Computed values

- ReO3-type tungsten trioxide: PBEsol (remark: doubtful) lowest zone-center optical phonon frequency (negative if imaginary) -300.3 cm⁻¹
- Ti3Pt2CuAl6 (Imm2): PET-OMAD-S (machine-learned potential) lowest zone-center optical phonon frequency (negative if imaginary) 64.91 cm⁻¹
- tantalum arsenide (I41md), +1.6% biaxial strain parallel to (001), zero out-of-plane strain: PBEsol lowest zone-center optical phonon frequency (negative if imaginary) 120.1 cm⁻¹
- ZrWS2Te2 (P-6m2): rVV10 lowest zone-center optical phonon frequency (negative if imaginary) 20.45 cm⁻¹
- Janus SnSSe (P3m1), -2.4% biaxial strain in the (0001) plane: PBE+D3(BJ) lowest zone-center optical phonon frequency (negative if imaginary) 143.3 cm⁻¹, mean high-frequency relative permittivity 9.756
- Ca2FeMoBi4 intermetallic (P-4m2): MACE-MPA-0 (machine-learned potential) lowest zone-center optical phonon frequency (negative if imaginary) -92.43 cm⁻¹
- TaWMoS6, sheet: r2SCAN lowest zone-center optical phonon frequency (negative if imaginary) 94.81 cm⁻¹
- Mo2CrN3 (molybdenum chromium nitride) (R32): MACE-MPA-0 (machine-learned potential) lowest zone-center optical phonon frequency (negative if imaginary) 82.76 cm⁻¹